DFT results

3C-gallium phosphide, defect pair of a substitutional Mg impurity at the Ga site and a substitutional Zn impurity at the Ga site (MgGa–ZnGa), charge -1, spin 1/2, about Cs symmetry, nucleus: P with 4 Ga at 2.35 to 2.37 Å, 3.73 Å from the atom with the most spin, mean of 2 alike by r²SCAN on HSE06 geometries (remark: probably depends on the cell's size; the isotropic part lacks core polarization) -> ³¹P Fermi contact hyperfine constant 14.7 MHz, ³¹P anisotropic hyperfine coupling constant b (A∥ = a + 2b) 11.7 MHz